Computed values

compound & space group & system & theory & remark & maximum directional κ$_{L}$ at 300 K from the r2SCAN+U phonon Boltzmann transport equation [W m⁻¹ K⁻¹] & directionally averaged isotopically pure lattice thermal conductivity κ$_{lat}$ at 300 K from the Boltzmann transport equation with r²SCAN+U [W m⁻¹ K⁻¹] & lattice thermal conductivity along the a axis at 300 K from the Boltzmann transport equation with r2SCAN+U [W m⁻¹ K⁻¹] & r2SCAN+U phonon thermal conductivity in the b direction at 300 K from the Boltzmann transport equation [W m⁻¹ K⁻¹] & phonon thermal conductivity in the c direction at 300 K from the BTE with r2SCAN+U force constants [W m⁻¹ K⁻¹] \\
\hline
Ag$_{2}$BiNi$_{2}$V$_{3}$O$_{12}$ & I4$_{1}$/acd & temperature: 300 & r²SCAN+U & without scattering by spins & 1.07 & 1.06 & 1.07 & 1.07 & 1.05 \\